## step with initial state cyclo[CCCHCHCH]* and final state CCHCHCHC* on Mo (110)
harmonic transition-state theory on RPBE//rev-vdW-DF2 results
log10 of the forward rate coefficient in s⁻¹ at 200 °C: 4.6
log10 of the forward rate coefficient in s⁻¹ at 300 °C: 6.2
log10 of the forward rate coefficient in s⁻¹ at 400 °C: 7.2
log10 of the reverse rate constant in s⁻¹ at 300 °C: 1.8